DFT results

Calculations on an In atom (bonded to 5 O; 2.85 Å from the defect) at an O vacancy holding one H (charge -1; as H on metal; the missing O was bonded to 3 In; nearest metals In at 1.7 Å, In at 2.0 Å, In at 2.3 Å, In at 2.9 Å and Zn at 3.4 Å) in amorphous In-Zn oxide (In:Zn = 5:1) with r2SCAN (remark: not checked against measurements; a learned potential made the glass; the structure isn't a minimum in HSE06; it may ionize in a larger cell; metals trap two of the electrons, and in HSE06 such forms are almost never as stable as charge +1; without the cell's charged background, about 0.2 eV higher per unit of positive charge; with the core hole its sign may differ) yield an initial-state In 1s binding-energy shift (relative to its element's mean in the defect-free film) of 0.26 eV and an initial-state In 1s binding-energy shift (relative to the same atom without the defect) of 0.00 eV.
Calculations on an In atom (bonded to 5 O and 1 H; to 5 O without the defect; 2.03 Å from the defect) at interstitial H (charge -1; as H on metal; nearest metals In at 1.9 Å, In at 2.0 Å, Zn at 2.5 Å, Zn at 2.8 Å and In at 3.0 Å) in amorphous ternary oxide containing indium and zinc in a mole ratio of 2 to 1 with r2SCAN (remark: not checked against measurements; a learned potential made the glass; usually not the lowest form at this charge; without the cell's charged background, about 0.2 eV higher per unit of positive charge; with the core hole its sign may differ) yield an initial-state In 1s binding-energy shift (relative to its element's mean in the defect-free film) of -0.29 eV and an initial-state In 1s binding-energy shift (relative to the same atom without the defect) of 0.01 eV.
Calculations on an In atom (bonded to 6 O; 2.93 Å from the defect) at interstitial H (charge +1; as a hydroxyl; nearest metals In at 2.5 Å, Ga at 2.6 Å, In at 2.6 Å, Ga at 2.8 Å and In at 2.8 Å) in amorphous In-Ga oxide (In:Ga = 2:1) with r2SCAN (remark: not checked against measurements; a learned potential made the glass; without the cell's charged background, about 0.2 eV higher per unit of positive charge; with the core hole its sign may differ) yield an initial-state In 1s binding-energy shift (relative to its element's mean in the defect-free film) of -0.26 eV and an initial-state In 1s binding-energy shift (relative to the same atom without the defect) of 0.02 eV.